Simulation summary

I41/amd TiO2 (anatase) as a freestanding (101) slab 4 cation layers thick, (2×1) cell, 5 H2O(ads)/39 Å² on each side by one-shot HSE06 on r2SCAN+rVV10 orbitals and geometries (remark: not checked against measurements; some molecules are loosely bound and turn easily; sensitive to the arrangement of H; one-shot gaps come out too wide in this compound; the k-mesh can miss a band edge) → EA (bulk band edge, mean of both faces) 3.59 eV
unsupported (001) nanosheet comprising 6 cationic layers of orthorhombic Pca21-HfO2, polar c axis, -3% in-plane biaxial strain, 1 OH⁻ on the P+ face and 1 H⁺ on the P− face per 25 Å² by HSE06 on r2SCAN+rVV10 geometries (remark: not checked against measurements; sensitive to the arrangement of H; the k-mesh can miss a band edge) → electron affinity χ of the positively poled surface, referenced to the bulk conduction band minimum 1.47 eV, χ (bulk CBM, P⁻ surface) 2.00 eV
unsupported (100) nanosheet comprising 6 cationic layers of orthorhombic Pca21-Hf0.5Zr0.5O2, polar c axis, layer-by-layer Hf/Zr ordering, no adsorbates by HSE06 on r2SCAN+rVV10 geometries (remark: not checked against measurements; the k-mesh can miss a band edge) → electron affinity χ of the positively poled surface, referenced to the bulk conduction band minimum 2.91 eV, χ (bulk CBM, P⁻ surface) 3.11 eV
free-standing (110) film of 10 cation layers cut from zinc blende (F-43m) AlN, orientation referred to a 4.4 Å × 4.4 Å × 4.4 Å cell, 2×2 periodic cell, after adsorption of 3 H2O per 54 Å² on each face by one-shot HSE06 on r2SCAN+rVV10 orbitals and geometries (remark: not checked against measurements; sensitive to the arrangement of H; the k-mesh can miss a band edge) → EA (bulk band edge, mean of both faces) 2.60 eV
unsupported (100) nanosheet comprising 5 cationic layers of orthorhombic Pca21-ZrO2, polar axis [001], no adsorbates by HSE06 on r2SCAN+rVV10 geometries (remark: not checked against measurements; it may have no barrier to the lower form; only metastable; the k-mesh can miss a band edge) → EA (bulk band edge, mean of both faces) 3.01 eV
substrate-free film of 6 cation layers cut parallel to (001) from crystalline SnO2 of the α-PbO2 structure type (Pbcn), indices based on a 4.7 × 5.7 × 5.2 Å unit cell, bare surfaces by one-shot HSE06 on r2SCAN+rVV10 orbitals and geometries (remark: not checked against measurements; a one-shot gap may be too wide; the k-mesh can miss a band edge) → depth of the conduction band minimum below the vacuum level, averaged over both faces 6.22 eV, calculated Eg (counting any surface states) 2.21 eV
free-standing wurtzite (P6_3mc) ZnO(11-20) slab with 10 cation layers, each surface carrying 1 added HF per 29 Å² by r2SCAN+rVV10 (remark: not checked against measurements; sensitive to the arrangement of H; the k-mesh can miss a band edge) → EA (bulk band edge, mean of both faces) 5.94 eV
free-standing β-Ga2O3 (100) slab (C2/m phase) with 6 cation layers, indexed using lattice constants 12.2 × 3.0 × 5.8 Å, uncoated, variable-cell relaxation in plane, as-cut area basis by one-shot HSE06 on r2SCAN+rVV10 orbitals and geometries (remark: not checked against measurements; the k-mesh can miss a band edge) → EA (bulk band edge, mean of both faces) 4.09 eV